DFT results

PBEsol on HSE06 geometries predicts that a pair made of a native O interstitial and a native O interstitial in hafnium(IV) oxide [No. 29] (charge +1, spin 1/2, about C1 symmetry, nucleus: O with 1 O at 1.32 Å and 2 Hf at 2.15 to 2.18 Å, part of the defect and with the most spin) (remark: this charge is never the stable one; the electron may be partly the host's own; the sign means little, as η is near 1) has a quadrupole coupling eQVzz/h of ¹⁷O of 10.5 MHz.
r2SCAN on HSE06 geometries predicts that a pair made of Ge substituting for Al and F substituting for O in corundum (aluminum(III) oxide) (charge -1, spin 1/2, about C1 symmetry, nucleus: O with 4 Al at 1.87 to 1.98 Å, 2.89 Å from the atom with the most spin) (remark: this charge is never the stable one) has a quadrupole coupling eQVzz/h of ¹⁷O of 2.46 MHz and a net spin on the atom (in its Voronoi cell) of 0.058 electrons.